Within HSEsol, Cd16Zn16Se31S (Imm2, #44) is found to have a total magnetic moment per atom of 0.00 μB per atom.
Within r2SCAN+rVV10, iron at an interstitial site in ordered Cd0.5Zn0.5Te (I-42d, #122) is found to have a relaxation volume of one Fe interstitial of 12.0 Å³ and a change in total magnetic moment of the cell on adding one Fe atom of 2.12 μB.
Within r2SCAN+rVV10, Sr9Sn3O2 (P-3m1, #164) is found to have an atomic volume of 30.1 Å^3/atom.
the (211) VRh4Pt4 surface (I4/mmm, #139) was studied in r2SCAN meta-GGA, where its surface energy per unit area equals 2.48 J/m^2.
Within r2SCAN meta-GGA, the (001) SrAu2As4 surface (Fddd, #70) is found to have a surface energy per unit area of 0.37 J/m^2.
rock-salt tin selenide was studied in r2SCAN meta-GGA, where its heat of formation equals -0.41 eV per atom. As measured, SnSe (Pnma) has a formation enthalpy of -88.6 kJ/mol.
Within HSE06 hybrid DFT, RaGaAlSe4 (P4/nbm, #125) is found to have a computed smallest direct gap of 3.21 eV and a computed E_g (with SOC) of 2.81 eV.
Within r2SCAN meta-GGA, the (0001) Hf6PtAl2 surface (P-62m, #189) is found to have a surface energy per unit area of 2.07 J/m^2.
MnPtZn2 (Fm-3m, #225) was studied in r2SCAN meta-GGA, where its heat of formation equals -0.46 eV per atom.
Within r2SCAN meta-GGA, a neutral Sr vacancy in Sr3Ag3Cd2 (Cmcm) (Sr-rich) is found to have an E_form of 1.83 eV.
Within r2SCAN+rVV10, Cu2PdTe6 (P-31m, #162) is found to have a ρ_calc of 7.79 g/cm3, an energy above the lowest-energy combination of other phases of 21 meV/atom, a cohesive energy E_c of 3.21 eV per atom and a N(E_F) of 0.49 per eV per atom.
Phosphorus at an interstitial site in 9R-barium metasilicate was studied in the study of a defect (r2SCAN, against HSE06's band edges), where its defect formation energy at mid-gap under the most favorable growth conditions equals 4.76 eV.
the (001) Fe7Al surface (I4/mmm, #139) was studied in r2SCAN meta-GGA, where its r²SCAN ΔE_ads(O) equals -1.192 eV.
Within r2SCAN meta-GGA, Ta3S4 (P-3m1, #164) is found to have an atomic volume of 17.4 Å^3/atom.
the (100) Ca3PdCu surface (P21/m, #11) was studied in r2SCAN meta-GGA, where its surface energy per unit area equals 0.65 J/m^2.
Y5Sb4S (C2/m, #12) was studied in r2SCAN meta-GGA, where its total magnetic moment per atom equals 0.00 μB per atom.